First-principles data

Within r2SCAN+rVV10 on r2SCAN geometries, one impact of a neutral 50 eV Ar atom on clean Cu(111) (snapshot at maximum force on the projectile, 75° off normal, 0 K slab, initial line of flight 1.76 and 1.16 Å from two outermost-layer Cu atoms) (remark: not checked against measurements; one trajectory, not a mean) is found to have an E_pot relative to the resting slab plus the isolated projectile of 3.71 eV. The band of the C-C stretch of CH3 bonded to C (one mode per cell) at the reacting site after the step Hf-O-H* + ZnEt2 → Hf-O-ZnEt* + C2H6 (earlier: HfCl4 binds at O-H and loses Cl as HCl, then H2O replaces the grafted group's Cl with OH, releasing HCl (three times)) on hydroxylated (101) face of α-cristobalite SiO₂ with 4.9 OH nm⁻² present as single silanols (cell area 1.6 nm²) was studied in r2SCAN+rVV10 (remark: the product may have lower forms), where its average interatomic distance in the bonds that stretch equals 1.532 Å, its interatomic force constant along the bond axis, from the Cartesian Hessian equals 17.9 eV/Å² and its contribution of the assigned motion to the band equals 68 %. The Ti_Al defect in AlN (charge 0, spin 1/2, about Cs symmetry, nucleus: Al with 4 N at 1.87 to 1.90 Å, 3.13 Å from the atom with the most spin, mean of 2 alike) was studied in DD-PBE0 on HSE06 geometries (remark: the sign means little, as η is near 1), where its e²qQ/h of ²⁷Al equals -1.71 MHz. Interstitial Zn in hexagonal La2O3 (P-3m1) (with the pure elements as reservoirs) was studied in hybrid DFT (HSE06) (remark: a lower state may be missing; not checked against measurements), where its formation energy in the -4 charge state with the Fermi level at the valence band maximum equals 23.15 eV.